Computed values

amorphous SiO2 with 4.1 OH per nm², reaction [C4H10O3P]* + Ru(dmbd)(CO)3 → [C4H10O3P]Ru(dmbd)(CO)2* + CO (Ru(dmbd)(CO)3 = tricarbonyl(2,3-dimethylbutadiene)ruthenium) at a full inhibitor layer of butylphosphonic acid (bound by BuPO3H2 + OH* → PC4H10O3* + H2O; 3.4 per nm²), 1.45 nm² cell; ωB97M-V//r²SCAN+rVV10 (remark: not checked against measurements; an unconfirmed saddle; one patch of a glass that a learned potential made; the slab has a lower form); ETS relative to the separated reactants: 0.62 eV; surface reaction barrier starting from the adsorbed state: 1.45 eV